GaAlS₃ in Cmc2₁, orthorhombic, 2D slab, 2 ML by r2SCAN => ionization potential (IP) 6.90 eV
ScAl2GaO6 in R3, Ge substituting for Al (site 2 of 2), 1 in 8 by r2SCAN => total magnetic moment per cell 0.999 μB, max. atomic spin moment ms 0.333 μB